DFT results

According to r2SCAN+rVV10 on rescaled r2SCAN geometries, He trapped at a vacancy of O in IrO2 (iridium oxide) (P42/mnm, no. 136) (He next to 5 O and 2 Ir) (remark: not checked against measurements) has a binding energy Eb between the vacancy and the He interstitial (zero-point vibrations omitted, positive if binding is favourable) of 0.14 eV and a He–vacancy binding energy (relative to interstitial He, positive for attraction, with r2SCAN ZPE correction) of 0.14 eV. At the RPBE//rev-vdW-DF2 level, CH2 on δ-Ni2Si(100) in the b < a < c setting, Ni-terminated, precovered with CH3 (7.6 nm⁻²) (1.05 nm² cell) (remark: the same calculation in rev-vdW-DF2 missed its lab check on clean surfaces; the search may have missed a lower arrangement of the layer) shows a formation energy ΔEf with respect to gaseous CH4 and H2 of 2.57 eV and a change in adsorbate binding energy from the clean surface (positive = weakened, negative = strengthened) of 1.18 eV. According to LAK on r2SCAN geometries, an O atom (bonded to 1 Ga and 2 Zn; 3.28 Å from the defect) at an O vacancy holding one H (charge +1; as H on metal; the missing O was bonded to 3 Ga and 1 Zn; nearest metals Ga at 1.7 Å, Ga at 2.1 Å, Ga at 2.3 Å, Zn at 2.8 Å and Ga at 3.5 Å) in amorphous Ga-Zn-O with Ga:Zn = 5:1 (remark: such values missed their lab check; a learned potential made the glass) has a ¹⁷O QCC (C_Q) of 4.49 MHz. At the PBEsol (partly with r2SCAN force constants) + T-matrix and Boltzmann transport level, Mn_Zn in ZnInGaO4 (indium gallium zinc oxide) (R3m, no. 160) (ordered model, charge +1, 4 unpaired electrons, no free-carrier scattering, 1e20 defects/cm³) (remark: the same calculation in r2SCAN missed its lab check on dopants that give free carriers; the defect's scattering is probably a little low; leaves out scattering by the defect's spin or reorientation; the real, disordered material conducts heat much less well) shows a ⟨τph-def⁻¹⟩ at 0.5 THz of 0.013 ns⁻¹, a ⟨τph-def⁻¹⟩ at 1 THz of 0.23 ns⁻¹, a ⟨τph-def⁻¹⟩ at 1.5 THz of 1.4 ns⁻¹, a ⟨τph-def⁻¹⟩ at 2 THz of 5.0 ns⁻¹, a ⟨τph-def⁻¹⟩ at 3 THz of 54 ns⁻¹ and a ⟨τph-def⁻¹⟩ at 4 THz of 35 ns⁻¹. At the PBEsol on HSE06 geometries level, interstitial H (charge -1; 5.2 Å into the amorphous Al2O3 from the interface at the Ga face (0001) of GaN; nearest its centre are H at 0.0 Å, Al at 1.6 Å and Al at 2.3 Å) in a stack of Al2O3/GaN(0001) interface (remark: atoms' shifts narrowly missed their lab check; one small model of the interface; the glass has partly ordered; atoms move off their sites) shows an Al 2p ΔBE due to the defect (initial state, single atom, r = 1.6 Å from the defect centre) of -0.78 eV, an Al 2p ΔBE due to the defect (initial state, single atom, r = 2.3 Å from the defect centre) of -0.73 eV, an O 1s ΔBE due to the defect (initial state, single atom, r = 2.4 Å from the defect centre) of -1.20 eV, a mean initial-state O 1s core-level shift (CLS) in binding energy due to the defect for 2 atoms at 2.6 Å from its centre of -0.36 eV, a mean initial-state O 1s core-level shift (CLS) in binding energy due to the defect for 2 atoms at 2.7 Å from its centre of -0.33 eV and an O 1s ΔBE due to the defect (initial state, single atom, r = 2.8 Å from the defect centre) of -0.37 eV. At the LAK on r2SCAN geometries level, an H atom (of a hydroxyl; nearest O at 0.978 and 2.05 Å; its O has In at 2.26 Å (which has 5 O), In at 2.27 Å (6 O), In at 2.37 Å (6 O)) at interstitial H (charge +1; as a hydroxyl; nearest metals In at 2.6 Å, In at 2.7 Å, In at 2.7 Å, In at 2.8 Å and In at 2.9 Å) in amorphous In-Zn-O with In:Zn = 1:1 (remark: such values missed their lab check, which had only other elements; a learned potential made the glass) shows a ²H NMR quadrupolar coupling parameter C_Q of 0.258 MHz and an electric field gradient asymmetry parameter of 0.03. At the LAK on r2SCAN geometries level, a Zn atom (bonded to 4 O at 1.91 to 2.01 Å) in amorphous Ga-Zn oxide (Ga:Zn = 1:2) (defect-free, quenched sample 3) (remark: such values missed their lab check; a learned potential made the glass) shows a C_Q (e²qQ/h) of ⁶⁷Zn of 13.3 MHz. At the LDA level, calcium and tungsten co-doped tetragonal-phase HfO2 (P42/nmc), at 3.12% and 3.12% of cation sites, respectively (stress-free, one quasi-random Hf30CaWO64 cell) (remark: not checked against measurements) shows a shortest lattice parameter of the pseudocubic cell of 5.017 angstrom, an intermediate pseudocubic lattice parameter of 5.022 angstrom and a maximum pseudocubic lattice parameter of 5.109 angstrom. At the LAK on r2SCAN geometries level, an In atom (bonded to 6 O at 2.04 to 2.25 Å) in amorphous In-Ga-O with In:Ga = 2:1 (defect-free, quenched sample 5) (remark: such values missed their lab check, which had only other elements; a learned potential made the glass) shows a ¹¹⁵In quadrupolar coupling constant C_Q of 199 MHz. At the r2SCAN+rVV10 level, the reaction Si-H + CH3OH → Si-OCH3 + H2 of one molecule with one Si-H bond in hydrogenated a-Si containing 10 atomic percent hydrogen (represented by H12Si108) (at one 1.5 Å bond picked for a low transition state, with the attacked Si bonded to H at 1.50, Si at 2.32, Si at 2.36 and Si at 2.37 Å, and the leaving H to 1 Si, at the transition state) (remark: a learned potential made the glass) shows a Bader charge on the attacked Si atom of 0.87 e, a Bader charge on the leaving H atom of -0.48 e, a net Bader charge on the reacting molecule's O of -1.29 e and a Bader charge of the transferred hydrogen of 0.45 e. According to r2SCAN+rVV10, ZB AlN containing 8.33% antimony (cation basis) (stress-free, one quasi-random Al44Sb4N48 cell) has an average Bader charge per Al atom of 2.49 e, an average Bader charge per Sb atom of 1.44 e and an average Bader charge per N atom of -2.40 e. At the r2SCAN+rVV10 level, a free-standing slab model of the anatase (I41/amd) TiO2 (101) surface containing 6 cation layers (2×1 cell, bare, doped with 1 Ba for Ti and 1 O vacancy per 39 Å² cell, dopants in the second cation layer) (remark: not checked against measurements) shows a layer-resolved mean bond-vector change on doping, cation layer 1 from the dopant side of 0.81 angstrom, a layer-resolved mean bond-vector change on doping, cation layer 2 from the dopant side of 0.78 angstrom, a layer-resolved mean bond-vector change on doping, cation layer 3 from the dopant side of 0.07 angstrom, a layer-resolved mean bond-vector change on doping, cation layer 4 from the dopant side of 0.02 angstrom, a layer-resolved mean bond-vector change on doping, cation layer 5 from the dopant side of 0.01 angstrom and a layer-resolved mean bond-vector change on doping, cation layer 6 from the dopant side of 0.01 angstrom.